Compound, Symmetry, Method, Average Bader volume of N [Å3], Average Bader volume of H [Å3], Average Bader volume of V [Å3], Average Bader volume of C [Å3], Average Bader volume of O [Å3], Average Bader volume of F [Å3]
triclinic C4H14F4N2O2V, #2, r2SCAN+rVV10, 10.1, 3.8, 7.2, 7.5, 16.4, 14.9